Calculations on MgMn5O8 (I-4m2) with r²SCAN+U yield a net moment of 0.36 μB per atom. With DFT-r2SCAN, we obtain for orthorhombic Ca₂Rh₂Al (Immm) a plasma energy (a) of 6.0 eV, a plasma energy (b) of 4.8 eV and a plasma energy (c) of 3.5 eV.